Calculated properties

bare (001) surface of monoclinic HfO₂, Zn atom (bonded to 2 C, and to 2 O of the surface) of intact adsorbed ZnEt2, surface coverage 0.95 nm⁻²; r2SCAN+rVV10 (remark: the surface is metastable, as it has a lower form); shortest bond length Zn-C: 2.00 Å; longest bond length Zn-C: 2.14 Å; shortest bond length Zn-O (to the surface): 2.04 Å; longest bond length Zn-O (to the surface): 2.05 Å; height above the adsorbate-free surface's top heavy atom: 0.9 Å